DFT results

With DFT-r2SCAN, we obtain for tetragonal V5W4Zn (space group No. 123) (remark: metallic, and in good metals electrons carry most of the heat) a bulk/shear modulus ratio of 3.17, a longitudinal speed of sound of 4.93 km/s, a sound velocity vT (shear mode) of 2.32 km/s, an average elastic wave velocity vm of 2.62 km/s, a ΘD of 321 K and a minimal lattice thermal conductivity (k_min) of 0.90 W m⁻¹ K⁻¹.
With r2SCAN+rVV10, we obtain for cubic AgV4Te8 (space group No. 216) (remark: metallic, and in good metals electrons carry most of the heat) a bulk/shear modulus ratio of 2.85, a longitudinal speed of sound of 3.41 km/s, a sound velocity vT (shear mode) of 1.67 km/s, an average elastic wave velocity vm of 1.87 km/s, a ΘD of 188 K and a minimal lattice thermal conductivity (k_min) of 0.43 W m⁻¹ K⁻¹.
Calculations on hexagonal Ti4SnC2S (space group No. 187) with DFT-r2SCAN (remark: metallic, and in good metals electrons carry most of the heat) yield a bulk/shear modulus ratio of 1.44, a longitudinal speed of sound of 7.45 km/s, a sound velocity vT (shear mode) of 4.48 km/s, an average elastic wave velocity vm of 4.95 km/s, a ΘD of 616 K and a minimal lattice thermal conductivity (k_min) of 1.6 W m⁻¹ K⁻¹.
With r2SCAN+U, we obtain for rhombohedral CoBO3 (space group No. 167) a bulk/shear modulus ratio of 1.49, a longitudinal speed of sound of 9.57 km/s, a sound velocity vT (shear mode) of 5.70 km/s, an average elastic wave velocity vm of 6.31 km/s, a ΘD of 945 K and a minimal lattice thermal conductivity (k_min) of 3.0 W m⁻¹ K⁻¹.
With DFT-r2SCAN, we obtain for tetragonal CaLa2Pd3 (space group No. 123) (remark: metallic, and in good metals electrons carry most of the heat) a bulk/shear modulus ratio of 3.17, a longitudinal speed of sound of 3.49 km/s, a sound velocity vT (shear mode) of 1.65 km/s, an average elastic wave velocity vm of 1.85 km/s, a ΘD of 192 K and a minimal lattice thermal conductivity (k_min) of 0.46 W m⁻¹ K⁻¹.
With r2SCAN+rVV10, we obtain for monoclinic Sr6SeS5 (space group No. 12) a bulk/shear modulus ratio of 1.51, a longitudinal speed of sound of 5.11 km/s, a sound velocity vT (shear mode) of 3.03 km/s, an average elastic wave velocity vm of 3.36 km/s, a ΘD of 330 K and a minimal lattice thermal conductivity (k_min) of 0.68 W m⁻¹ K⁻¹.
With DFT-r2SCAN, we obtain for orthorhombic La6PdAg5 (space group No. 65) (remark: metallic, and in good metals electrons carry most of the heat) a bulk/shear modulus ratio of 3.57, a longitudinal speed of sound of 3.23 km/s, a sound velocity vT (shear mode) of 1.46 km/s, an average elastic wave velocity vm of 1.64 km/s, a ΘD of 163 K and a minimal lattice thermal conductivity (k_min) of 0.38 W m⁻¹ K⁻¹.
With DFT-r2SCAN, we obtain for ZnAl2Se3S (space group P1) a bulk/shear modulus ratio of 1.64, a longitudinal speed of sound of 4.62 km/s, a sound velocity vT (shear mode) of 2.68 km/s, an average elastic wave velocity vm of 2.98 km/s, a ΘD of 310 K and a minimal lattice thermal conductivity (k_min) of 0.68 W m⁻¹ K⁻¹.
With DFT-r2SCAN, we obtain for triclinic Mn2Pd5Pt2 (space group No. 2) (remark: metallic, and in good metals electrons carry most of the heat) a bulk/shear modulus ratio of 2.85, a longitudinal speed of sound of 4.53 km/s, a sound velocity vT (shear mode) of 2.22 km/s, an average elastic wave velocity vm of 2.49 km/s, a ΘD of 301 K and a minimal lattice thermal conductivity (k_min) of 0.82 W m⁻¹ K⁻¹.
Calculations on Zr10GaSb6 (space group P-31m) with DFT-r2SCAN (remark: metallic, and in good metals electrons carry most of the heat) yield a bulk/shear modulus ratio of 1.93, a longitudinal speed of sound of 5.13 km/s, a sound velocity vT (shear mode) of 2.84 km/s, an average elastic wave velocity vm of 3.16 km/s, a ΘD of 337 K and a minimal lattice thermal conductivity (k_min) of 0.77 W m⁻¹ K⁻¹.
Calculations on Ni9IrZn2 (space group P4/mmm) with DFT-r2SCAN (remark: metallic, and in good metals electrons carry most of the heat) yield a bulk/shear modulus ratio of 2.21, a longitudinal speed of sound of 5.60 km/s, a sound velocity vT (shear mode) of 2.97 km/s, an average elastic wave velocity vm of 3.32 km/s, a ΘD of 442 K and a minimal lattice thermal conductivity (k_min) of 1.3 W m⁻¹ K⁻¹.
Calculations on tetragonal Sc2CoIr (space group No. 123) with DFT-r2SCAN (remark: metallic, and in good metals electrons carry most of the heat) yield a bulk/shear modulus ratio of 1.86, a longitudinal speed of sound of 5.23 km/s, a sound velocity vT (shear mode) of 2.93 km/s, an average elastic wave velocity vm of 3.26 km/s, a ΘD of 384 K and a minimal lattice thermal conductivity (k_min) of 0.97 W m⁻¹ K⁻¹.